First-principles data

formula & case & method & remark & result \\
\hline
otherwise H-covered Ge(001)-2×1 & reaction PH2C(CH3)3(g) → PHC(CH3)3* + H* (dissociative adsorption) at the two atoms of one dimer (bare Ge and bare Ge), 2.56 nm² cell & HSE06-D3(BJ)//r2SCAN+rVV10 with a ωB97M-V cluster correction & r2SCAN+rVV10 missed its lab check on barriers & transition-state energy relative to the adsorbed state 1.18 eV; transition state energy with respect to the isolated reactants -0.36 eV; barrier for the reverse reaction 1.65 eV \\
Si(111) with one H on each top Si atom & etch step (*Si)GeH2Cl + HF(g) + H2O(g) → *SiH + GeH2ClF(g) + H2O(g) (HF breaking the last Ge-Si back bond, with H2O as the proton's relay), in-plane supercell area: 1.15 nm2 & r2SCAN+rVV10 & this method missed its lab check on barriers & ΔE‡ relative to the adsorbed state 1.84 eV; TS energy relative to separated reactants 1.02 eV; reverse barrier from the adsorbed products 1.60 eV \\
amorphous SiO2 with 4.1 OH per nm² & reaction MoCl5 → MoCl4* + Cl*, 1.45 nm² cell & optB88-vdW//r2SCAN+rVV10 & r2SCAN+rVV10 missed its lab check on barriers; one patch of a glass that a learned potential made; the slab has a lower form & ΔE‡ (from the adsorbed state) 2.97 eV; TS energy relative to separated reactants 1.79 eV \\
otherwise H-covered Si(001)-2×1, with one Ge atom just under the site & reaction Si2H6(g) → SiH3* + SiH3* (dissociative adsorption) at the two atoms of one dimer (bare Si and bare Si), 2.36 nm² cell & ωB97M-V//r2SCAN+rVV10 with a CCSD(T) cluster correction & r2SCAN+rVV10 missed its lab check on barriers & transition-state energy relative to the adsorbed state 0.52 eV; transition state energy with respect to the isolated reactants 0.06 eV; barrier for the reverse reaction 2.83 eV; overall reaction barrier, maximum energy rise from any state to a subsequent state 0.52 eV \\
Cu2O(100) with a bridging OH density of 5.6 nm⁻², as a model of the native oxide on Cu & reaction CoCp2 → Co(C5H5)* + C5H5* (CoCp2 = bis(cyclopentadienyl)cobalt), 1.43 nm² periodic slab model & HSE06-D3(BJ)//r2SCAN+rVV10 & r2SCAN+rVV10 missed its lab check on barriers; a higher saddle may lie on the way; a lower path may exist; a spin crossing wasn't calculated; its electronic state is in doubt & ΔE‡ (from the adsorbed state) 1.52 eV; TS energy relative to separated reactants 0.69 eV \\
Si3N4(0001) (β phase) covered by NH2 at 6.0 per nm² and NH at 6.0 per nm² & etch step (*N)SiF3 + HCOOH(g) → *NH + SiF3(OCHO)(g) (HCOOH breaking the last Si-N back bond; once the site has reacted with 2 HF), in-plane supercell area: 1.50 nm2 & HSE06-D3(BJ)//r2SCAN+rVV10 & r2SCAN+rVV10 missed its lab check on barriers & ΔE‡ relative to the adsorbed state 0.86 eV; TS energy relative to separated reactants 0.16 eV; Ea,reverse relative to an intermediate 1.14 eV; overall activation barrier including product desorption (maximum energy increase from any state to a subsequent one) 0.97 eV \\
(110) facet of MgF2 & ligand transfer F* + HCl → Cl* + HF, which hands Cl to a top Mg atom (originally bonded to 5 F), in-plane supercell area: 1.58 nm2 & rev-vdW-DF2//r2SCAN+rVV10 & r2SCAN+rVV10 missed its lab check on barriers; no saddle was found; the ligand ends on another atom & ΔE‡ relative to the adsorbed state 1.18 eV \\